Computed values

crystal	space group	system	theory	remark	result	lab value
V8CrMo3	C2/m	+1.5% biaxial strain in the (100) plane	SCAN+rVV10	-	electronic density of states near the Fermi level (within about 0.4 eV) 1.174 states/eV per atom	-
SrY2F8	P4/mmm	-	MS2	doubtful: it includes the strain energy of another functional's geometry	E_form -4.0 eV/atom	-
orthorhombic Pt5Cu2Al7	Cmmm	-	r2SCAN	-	maximum first-shell bond length around copper 2.902 Å	-
cubic perovskite SrTiO3	-	under biaxial strain of +2.4% in the (111) plane	optB88-vdW	-	calculated band gap Eg 1.6 eV	unstrained SrTiO3 (perovskite, Pm-3m): band gap 3.3 eV
tetragonal MnGe2SeTe2	I4/mmm	-	PET-OMat-S (machine-learned potential)	not the ground state	E_form -0.1 eV/atom	-
SrCaMo2O8	I-4	-	vdW-DF-C09	-	calculated band gap Eg 3.5 eV	-
monoclinic La4IrO7	C2/m	uniaxial strain ε = -4.5% along [010]	r2SCAN	-	volume per atom 15 A^3/atom	-
hexagonal Hg3S2Te	P63mc	in the Cd3S2Te lattice	r2SCAN	-	average nearest-neighbour interatomic distance 2.594 Å; ⟨dNN⟩ (Hg site, 4-fold coordination) 2.651 Å	-
Zr3Se5Te	R3	-3% biaxial strain in the (0001) plane	r2SCAN+D3(BJ)	-	volume per atom 25 A^3/atom	-
cubic V6RuCo	Pm-3	-	BEEF-vdW	-	electronic density of states near the Fermi level (within about 0.2 eV) 0.912 states/eV per atom	-
cubic CoPt7	Fm-3m	under biaxial strain of +2% in the (001) plane	LDA	-	avg. in-plane stress (+ = tension) 5.794 GPa	-
PbCdSn2TeSe3	Fmmm	-	MACE-MPA-0 (machine-learned potential)	-	volume per atom 29 A^3/atom	-